DFT results

GeSi2N4 [P21/m], (010) surface, 5.9 Å film by DFT-PBE (remark: doubtful: it includes the strain energy of another functional's geometry) -> γ_surf 2.31 J/m2
ScTaC2 [R-3m], N substituting for C, 1 in 14 by DFT-PBE -> DOS within ~0.4 eV of EF 0.148 states/eV per atom
InBiBr6, nanosheet by HSEsol -> calculated energy gap 3.89 eV
Pt3Au(001) surface [C2/c], film 9.1 angstroms in thickness by PW91 -> work function φ 5.63 eV
α-AgF2, nanosheet, thickness 1 layer by PET-MAD-S 1.6 (machine-learned potential) (remark: doubtful: it includes the strain energy of another functional's geometry) -> formation energy per atom -1.19 eV per atom
ScInN2(11-20) surface [P3m1], film 7.1 angstroms in thickness by optB88-vdW -> conduction band minimum below the vacuum level 3.57 eV
Ga2AlNP2(11-20) surface [P3m1], film 7.3 angstroms in thickness by WC (remark: doubtful: it includes the strain energy of another functional's geometry) -> γ_surf 0.64 J/m2
orthorhombic Sb2Se3 [Pnma], sheet, 2 layers by PBEsol+D3 -> conduction band minimum below the vacuum level 4.18 eV; vs expt.: Sb2Se3 (Pnma): electron affinity = 4.15 eV